Calculations on the etch step (*O)3SiF + HF(g) + NH3(g) → (*O)2SiF2 + *OH + NH3(g) (HF breaking the Si-O back bond, with NH3 as the proton's relay) on low-cristobalite SiO2(101) with 4.9 NH2 per square nanometre (1.63 nm² slab model) with RPBE//r2SCAN+rVV10 (remark: not checked against measurements; a better way to the gas may need less; the surface is metastable, as it has a lower form) yield an E_des of the gaseous product of -0.14 eV.